DFT results

We ran HSE06-D3(BJ)//r²SCAN+rVV10 on the reaction O-H* + HfCl4 → O-HfCl3* + HCl at a full inhibitor layer of tris(dimethylamino)(methyl)silane (bound by SiMe(NMe2)3 + H* → SiC5H15N2* + C2H7N; 1.4 per nm²) on amorphous SiO2 film surface with an areal OH density of 4.1/nm² (1.45 nm² cell) (remark: not checked against measurements; one patch of a glass that a learned potential made; the slab has a lower form) and found that its transition-state energy (relative to the separated reactants) is -0.15 eV, its activation barrier (from the adsorbed state) is 0.73 eV, its shift of the transition-state energy by the inhibitor (inhibited less uninhibited surface, each at its best site) is 0.58 eV, its reaction energy (from the separated reactants to the adsorbed products) is -0.17 eV and its reaction energy (from the separated reactants to the separated products) is 0.07 eV.